Calculated properties

Calculations on ScLuAs₂O₈ (I4̄m2) (shear strain of +3% between the [001] and [100] directions) with GGA-PBEsol (remark: without LO-TO splitting) yield a highest phonon wavenumber at q = 0 (without LO–TO splitting) of 887 1/cm.